{"formula": "bare Ag(111)", "case": "ordered monolayer of the phosphonic acid C6H7O3P (R-PO(OH)2 → RPO3* + H2, R = phenyl), 4.63 molecules per nm², 2 per cell", "xc": "r²SCAN+rVV10 on rev-vdW-DF2 geometries", "remark": "this kind of calculation missed its lab check; such changes were mostly too negative", "ΔΦ [eV]": 0.45}
{"formula": "Al(CH₃) adsorbate on the CoAl(110) slab with mixed Al–Co termination and a pre-existing Al adlayer of 14.3 atoms/nm²", "case": "slab cell with a surface area of 0.91 nm²", "xc": "r²SCAN+rVV10//rev-vdW-DF2", "remark": "the same calculation in rev-vdW-DF2 missed its lab check on clean surfaces; the slab's lower magnetic state isn't used", "energy of formation from Al(s), CH₄(g) and H₂(g) [eV]": -0.12, "change in adsorbate binding energy from the clean surface (positive = weakened, negative = strengthened) [eV]": 0.89}
{"formula": "V_O in a-In-Al-O (In:Al = 2:1)", "case": "site-averaged", "xc": "HSE06 (relaxed in HSE06)", "remark": "a learned potential made the glass; not checked against measurements; the RPA puts such levels lower in energy; leaves out sites that trap nothing, so probably too deep for the whole film; some of its traps are shallow in r2SCAN, and may ionise in a larger cell", "(0/+2) CTL below the CBM [eV]": -0.19, "(+2/0) charge transition level below the conduction band minimum, after any downhill hop in each charge state [eV]": -0.26, "EC − ε(+2/0), both charge states at one site [eV]": 0.15}
{"formula": "Mg substituting for Ti at the coincidence interface of C54 TiSi2(001) with Si-terminated 3C-SiC(111)", "case": "one solute atom per 0.59 nm², matched at 3:7 surface cells, rotated by 10.7°, SiC strained by 1.6% and 1%, with a the shortest axis and c the longest", "xc": "PBEsol", "remark": "the same calculation in r2SCAN missed its lab check; an idealized interface, with no sites tried inside the SiC; includes a transfer of charge that parted faces wouldn't have", "Rice-Wang change in cleavage work per impurity atom (negative when embrittling), impurity left on the SiC side of the cleaved interface [eV]": -1.13}